clean Ru(0001) vs. AlN(0001) with 75% of the surface Al atoms terminated by NH$_{2}$ and 25% by NH$_{3}$, initial uptake of tricarbonyl(2,3-dimethylbutadiene)ruthenium with no inhibitor, precursor at 10 Pa | transition-state theory on r2SCAN+rVV10 (no better than guessing on published processes) (remark: this method missed its lab check on sticking probabilities; first steps on ideal surfaces, not a film's selectivity; this approach missed its lab check on selectivity; uptake on AlN may be too low; uptake on Ru(0001) may be too high) | log10 of the uptake rate on Ru(0001) over that on AlN (150 °C) 19.3 | log10 of the uptake rate on Ru(0001) over that on AlN (250 °C) 16.4 | log10 of the uptake rate on Ru(0001) over that on AlN (350 °C) 14.3